Simulation summary

[transition-state theory on HSE06-D3(BJ)//r2SCAN+rVV10] amorphous HfO2 with 6.7 OH per nm², reaction Hf(NMe2)4 → HfC8H24N4(H)* (in which the surface's O-H bond parts, with what it took from the surface in brackets; Hf(NMe2)4 = tetrakis(dimethylamido)hafnium) at a full inhibitor layer of iodoethane (bound by EtI → C2H5* + I*; 1.7 per nm²), less one molecule per cell,, 1.19 nm² cell, gas at 10 Pa (remark: not checked against measurements; one patch of a glass that a learned potential made; the product can fall back, so it assumes a further step that takes 1 s; with estimated vibrations): log10 of the net turnover frequency in s⁻¹ at 150 °C, neglecting competing reactions = 4.1, log10 of the net turnover frequency in s⁻¹ at 250 °C, neglecting competing reactions = 0.0, log10 of the net turnover frequency in s⁻¹ at 350 °C, neglecting competing reactions = -3.3
[DFT (r2SCAN)] amorphous InGaZnO4 quenched at 270 K/ps, In atom (bonded to 5 O; 3.78 Å from the defect) at an O vacancy (charge +2; the missing O was bonded to 2 In and 2 Zn; nearest metals In at 2.4 Å, Zn at 2.4 Å, In at 2.4 Å, Zn at 2.5 Å and Zn at 3.2 Å) (remark: such values missed their lab check, which had only other elements; a learned potential made the glass): C_Q(¹¹⁵In) = 335 MHz, EFG asymmetry parameter η = 0.53
[ωB97X-D3(BJ)] gaseous NHF⁻, triplet, in loosely held pieces, anion of: fluorohydridonitrogen: zero-point energy correction = 0.264 eV
[scalar-relativistic r2SCAN] Ne–Ca pair (neutral atoms, isolated), lowest-energy spin-unrestricted solution found: ⟨S²⟩ value at R = 2.6 Å = 0.00, ⟨S²⟩ value at R = 2.8 Å = 0.00, ⟨S²⟩ value at R = 3 Å = 0.00, ⟨S²⟩ value at R = 3.25 Å = 0.00, ⟨S²⟩ value at R = 3.5 Å = 0.00
[PBE0-D3(BJ) on r2SCAN+rVV10 geometries] a-SiO2, one Ar atom, most favorable site in one cell, center to nearest glass atom 3.28 Å before insertion, shortest contact after insertion 3.30 Å for Ar–O (remark: not checked against measurements; a learned potential made the glass): incorporation energy E_inc (free-gas reference, negative means bound) = -0.26 eV
[transition-state theory on ωB97M-V//r2SCAN+rVV10] hydrogen-terminated Si(001)-2×1 surface, reaction Ge2H6(g) + H* → GeH3* + GeH4(g) (exchange with a surface group; the molecule's Ge atom gives one of its own H atoms to the leaving group, and takes the surface's) at a surface Si atom, 2.36 nm² supercell (remark: not checked against measurements; a lower path may exist): common logarithm of the rate constant in s⁻¹ for the adsorbed reactant to cross the barrier at 800 °C = 4.5, common logarithm of the rate constant in s⁻¹ for the adsorbed reactant to cross the barrier at 1000 °C = 5.9
[hybrid DFT (HSE06)] 4H-carborundum, Pd-for-Si substitution, at the h site of Si, total magnetic moment 3 μ_B for q = -1 and 2 μ_B for q = -2: ΔQ (-1/-2) = 0.68 amu^½ Å, largest shift in atomic position between the relaxed -1 and -2 charge states = 0.08 Å
[r2SCAN ΔSCF] boron nitride (BN) (F-43m, No. 216), N-site vacancy, charge -1, atom: N with 4 B at 1.54 to 1.56 Å, 2.6 Å from the defect (remark: such values missed their lab check): N 1s XPS chemical shift relative to the defect-free host = -0.82 eV, N 1s initial-state CLS vs. defect-free bulk = -0.78 eV, final-state term of the N 1s CLS (referenced to the defect-free bulk) = -0.04 eV
[LDA on r2SCAN+rVV10 geometries] a free-standing (-111) film of 8 cation layers cut from monoclinic (P21/c) ZrO2, bare (remark: not checked against measurements): surface energy (mean of both faces) = 1.3 J/m2, relative energy ΔE referenced to monoclinic P21/c bulk = 223.8 meV per cation, vacuum-level difference ΔE_vac between the two sides (absolute value) = 0.00 eV
[RPBE//rev-vdW-DF2] reaction Al(C2H5)2(dmap)* → Al(C2H5)2* + dmap* on Al-terminated θ-CuAl2(001), dmap: 1-dimethylamino-2-propoxide (remark: the barrier may be too low, as DFT didn't follow the whole path; the barrier may be far too high, as the path may not begin at the reactant's lowest pose; an earlier saddle may be higher): forward barrier Ea,fwd, referenced to the adsorbed reactant = 1.22 eV, energy of the activated complex relative to the reactant in the gas phase = 1.08 eV
[HSE06-D3//r2SCAN+rVV10] SiMe3(OEt) adsorbed on hydroxylated α-Al2O3(0001), with 15.3 bridging OH per nm², coverage 0.73 per nm², intact (remark: not checked against measurements): E_slab+ads − E_slab − E_ads,free = -0.91 eV
[DFT (r2SCAN)] gallium monoarsenide (GaAs) (F-43m, No. 216), under uniaxial tension along [210], all other stress components relaxed: energy relative to the unstrained structure at 15% tensile strain = 141.3 meV per atom, energy relative to the unstrained structure at 17.5% tensile strain = 183.9 meV per atom, energy relative to the unstrained structure at 20% tensile strain = 228.9 meV per atom, energy relative to the unstrained structure at 22.5% tensile strain = 275.0 meV per atom, energy relative to the unstrained structure at 25% tensile strain = 321.1 meV per atom, energy relative to the unstrained structure at 27.5% tensile strain = 366.4 meV per atom
[binary-encounter-Bethe (BEB) theory on Hartree-Fock orbitals with an ωB97M-V threshold] gaseous PtOF2, name: difluorooxoplatinum (remark: not checked against measurements; Hartree-Fock's electronic state may differ from DFT's): total electron impact ionisation cross-section at 12 eV = 0.0106 Å², total electron impact ionisation cross-section at 15 eV = 0.186 Å², total electron impact ionisation cross-section at 20 eV = 1.16 Å², total electron impact ionisation cross-section at 30 eV = 3.54 Å², total electron impact ionisation cross-section at 50 eV = 6.05 Å², total electron impact ionisation cross-section at 70 eV = 7.07 Å²
[r2SCAN+rVV10] AlN(10-10) terminated by Al–NH2 and N–H groups (one per surface Al and N, respectively), reaction N-AlEt2* + H → N-AlEt(CH2CH2)* + H2 (hydrogen abstraction by a radical; following N-H* + AlEt3 → N-AlEt2* + C2H6; the grafted Al is bonded to one N and one NH2 of the surface), cell area 0.93 nm² (remark: not checked against measurements): energy of reaction ΔEr (reactants and products both separated) = -0.52 eV, net energy change for adsorption plus surface reaction, starting from separated reactants and excluding product desorption = -0.59 eV, desorption energy of the gaseous byproduct = 0.07 eV
[r2SCAN on r2SCAN+rVV10 geometries] clean Ru(0001), N atom (bonded to C and N, and to Ru of the surface) of intact adsorbed 1,2,4-triazole, surface coverage 0.99 nm⁻²: Bader effective charge of nitrogen in the ground state = -0.76 e, final-state partial charge on N from Bader analysis, including the charge of the core hole = -0.81 e, adsorbate's uptake of Bader electrons in response to core ionisation (overstates the charge transfer) = 0.82
[DFT (PBEsol)] Mn at the Σ11 (113) symmetric tilt boundary about [1-10] in fcc Rh, Rh-site substitution, solute areal density 8.35 nm⁻²: Mn impurity moment = 2.97 μ_B